Simulation summary

Compound, Case, Method, Remark, Result
oxidation of the Si-Si bond in the silicon cluster model Si(SiH₃)₂(OH)-SiH₃ by H₂O₂ in aqueous solution, "no further explicit waters, etchant at 1 mol/L, one-step oxidation", PBE0-D3(BJ)/SMD//B3LYP-D4, "this method missed its lab check; a closed shell was kept, though an open one is lower", Δ‡G at 25 °C (greatest increase from the reactants or any preceding local minimum) 127.1 kJ mol⁻¹; lg(k/s⁻¹) per bond from Eyring theory at 25 °C and c(etchant) = 1 mol/L -9.5
aqueous-phase Si–H scission by HF₂⁻ in the Si(SiH₃)₂(OH)-H cluster model of Si, "associative pathway, 3 additional explicit waters, etchant concentration 1 mol/L", LC-ωPBE-D3(BJ)/SMD//B3LYP-D4, this method missed its lab check, Δ‡G at 25 °C (greatest increase from the reactants or any preceding local minimum) 59.7 kJ mol⁻¹; lg(k/s⁻¹) per bond from Eyring theory at 25 °C and c(etchant) = 1 mol/L 2.3
aqueous cleavage of the Si-O bond of Si(OH)3-OH by F⁻ with NH4⁺, "reactants plus 3 explicit H2O, preformed etchant complex conc. 1 M, associative mechanism", DLPNO-CCSD(T)/CBS//B3LYP-D4 plus ωB97M-V/SMD solvation, this method missed its lab check, "Δ‡G at 25 °C (greatest increase from the reactants or any preceding local minimum) 52.0 kJ mol⁻¹; log10 k (Eyring, per bond, k in s⁻¹, 25 °C, 1 M preassociated etchant) 3.7"
aqueous Si-O scission with H₂F₃⁻ as the etching species (Si(OH)₃-OSiH₃ cluster for SiO₂), "associative pathway, 3 additional explicit waters, etchant concentration 1 mol/L", ωB97M-V/C-PCM//B3LYP-D4, this method missed its lab check, Δ‡G at 25 °C (greatest increase from the reactants or any preceding local minimum) 48.2 kJ mol⁻¹; lg(k/s⁻¹) per bond from Eyring theory at 25 °C and c(etchant) = 1 mol/L 4.3
"SiH(SiH₃)(OH)-SiH₃ + CH3CO3H reaction (aqueous Si-Si oxidation, cluster model of Si)", "with 3 extra water molecules treated explicitly, 1 mol L⁻¹ etchant, oxidation via a multistep mechanism", r2SCAN-D4/SMD//B3LYP-D4, this method missed its lab check, Δ‡G at 25 °C (greatest increase from the reactants or any preceding local minimum) 60.0 kJ mol⁻¹; lg(k/s⁻¹) per bond from Eyring theory at 25 °C and c(etchant) = 1 mol/L 2.3
"fluorinated SiO₂ Si-F scission by H2O with NH₃ as the assisting species (Si(OSiH₃)₃-F cluster, aq.)", "associative pathway, 3 additional explicit waters, etchant concentration 1 mol/L", PBE0-D3(BJ)/SMD//B3LYP-D4, this method missed its lab check, Δ‡G at 25 °C (greatest increase from the reactants or any preceding local minimum) 51.9 kJ mol⁻¹; lg(k/s⁻¹) per bond from Eyring theory at 25 °C and c(etchant) = 1 mol/L 3.7
rupture of the Ge–H bond in GeH(GeH₃)₂-H (a cluster representing germanium) on reaction with HF₂⁻ in aqueous medium, "2 extra explicit H2O, [etchant] = 1 M, direct route, no adduct", PBE0-D3(BJ)/SMD//B3LYP-D4, this method missed its lab check; ωB97M-V's barriers for Ge and SiGe are far above those from measured etch rates, Δ‡G at 25 °C (greatest increase from the reactants or any preceding local minimum) 132.2 kJ mol⁻¹; lg(k/s⁻¹) per bond from Eyring theory at 25 °C and c(etchant) = 1 mol/L -10.4
reaction of aqueous HF with GeH(SiH₃)(OH)-H (a cluster model of SiGe) that breaks the Ge-H bond, "3 added explicit waters, c(etchant) = 1 mol/L, direct no-adduct path instead of the lowest path located", LC-ωPBE-D3(BJ)/SMD//B3LYP-D4, this method missed its lab check; ωB97M-V's barriers for Ge and SiGe are far above those from measured etch rates, Δ‡G at 25 °C (greatest increase from the reactants or any preceding local minimum) 134.1 kJ mol⁻¹
"hydrolytic scission of the Si–O bond of Si(CH₃)(OH)₂–OSiH₃, a molecular model of low-k organosilicate glass, promoted by ethylenediamine (EDA) in water", "associative pathway, 3 additional explicit waters, etchant concentration 1 mol/L", PBE0-D3(BJ)/SMD//B3LYP-D4, this method missed its lab check, Δ‡G at 25 °C (greatest increase from the reactants or any preceding local minimum) 65.8 kJ mol⁻¹; lg(k/s⁻¹) per bond from Eyring theory at 25 °C and c(etchant) = 1 mol/L 1.3
"aqueous cleavage of the Si-H bond of SiH-H on an edge of a ten-atom cage cut from silicon and capped with H, as on a (100) face (a cluster model of silicon) by OH⁻", "associative pathway, 3 additional explicit waters, etchant concentration 1 mol/L", PBE0-D3(BJ)/SMD//B3LYP-D4, this method missed its lab check, Δ‡G at 25 °C (greatest increase from the reactants or any preceding local minimum) 68.6 kJ mol⁻¹; lg(k/s⁻¹) per bond from Eyring theory at 25 °C and c(etchant) = 1 mol/L 0.8
Si–Si bond cleavage by HF in water at the (100)-like Si(OH)F-Si edge site of the H-terminated Si10 cage cluster, "associative pathway, 3 additional explicit waters, etchant concentration 1 mol/L", ωB97M-V/SMD//B3LYP-D4, this method missed its lab check, Δ‡G at 25 °C (greatest increase from the reactants or any preceding local minimum) 50.4 kJ mol⁻¹; lg(k/s⁻¹) per bond from Eyring theory at 25 °C and c(etchant) = 1 mol/L 4.0; per-bond log_10(k_TST/L mol⁻¹ s⁻¹) at 25 °C in the dilute limit 4.0
"SiH(SiH₃)F-SiH₃ + CH3CO3H reaction (aqueous Si-Si oxidation, cluster model of Si)", "with 3 extra water molecules treated explicitly, 1 mol L⁻¹ etchant, oxidation via a multistep mechanism", PBE0-D3(BJ)/SMD//B3LYP-D4, this method missed its lab check, Δ‡G at 25 °C (greatest increase from the reactants or any preceding local minimum) 63.4 kJ mol⁻¹; lg(k/s⁻¹) per bond from Eyring theory at 25 °C and c(etchant) = 1 mol/L 1.7
cleavage of the Si-N bond in Si(NH₂)₂(OH)-NHSiH₃ (Si3N4 cluster model) by aqueous F⁻ in the presence of NH₄⁺, "reactants plus 3 explicit H2O, preformed etchant complex conc. 1 M, associative mechanism", ωB97M-V/C-PCM//B3LYP-D4, "this method missed its lab check; probably overstates the barrier, as another protonated group would leave first; ωB97M-V's Si-N barriers are far below those from measured etch rates", "Δ‡G at 25 °C (greatest increase from the reactants or any preceding local minimum) 61.2 kJ mol⁻¹; log10 k (Eyring, per bond, k in s⁻¹, 25 °C, 1 M preassociated etchant) 2.1"
oxidation of the Si-Si bond in the silicon cluster model Si(OH)₃-SiH₃ by H₂O₂ in aqueous solution, "with 3 extra water molecules treated explicitly, 1 mol L⁻¹ etchant, oxidation via a multistep mechanism", ωB97M-V/SMD//B3LYP-D4, this method missed its lab check, Δ‡G at 25 °C (greatest increase from the reactants or any preceding local minimum) 104.3 kJ mol⁻¹; lg(k/s⁻¹) per bond from Eyring theory at 25 °C and c(etchant) = 1 mol/L -5.5; per-bond log_10(k_TST/L mol⁻¹ s⁻¹) at 25 °C in the dilute limit -5.5
aqueous cleavage of the Hf-O bond of Hf(OH)3-OAl(OH)2(H2O) (a cluster model of doped or mixed HfO2) by acid hydrolysis with H3O⁺, "extra explicit H2O: 3, etchant: 1 mol/L, reaction type: hydrolysis", LC-ωPBE-D3(BJ)/SMD//B3LYP-D4, "this method missed its lab check; the metal has fewer neighbors than in many solids, so may react far more easily than its film; the metal may hold too few waters; ωB97M-V's barriers on metals are below measured ones; forms with a further bridge, which can be much lower, were left out", Δ‡G at 25 °C (greatest increase from the reactants or any preceding local minimum) 48.3 kJ mol⁻¹; lg(k/s⁻¹) per bond from Eyring theory at 25 °C and c(etchant) = 1 mol/L 4.3
reaction in water in which HO₂⁻ retains its O–O bond while cleaving the Ge–Si bond of a Ge(SiH₃)(OH)₂-SiH₃ cluster used to model SiGe, "associative pathway, 3 additional explicit waters, etchant concentration 1 mol/L", ωB97M-V/C-PCM//B3LYP-D4, this method missed its lab check; ωB97M-V's barriers for Ge and SiGe are far above those from measured etch rates, Δ‡G at 25 °C (greatest increase from the reactants or any preceding local minimum) 84.1 kJ mol⁻¹; lg(k/s⁻¹) per bond from Eyring theory at 25 °C and c(etchant) = 1 mol/L -1.9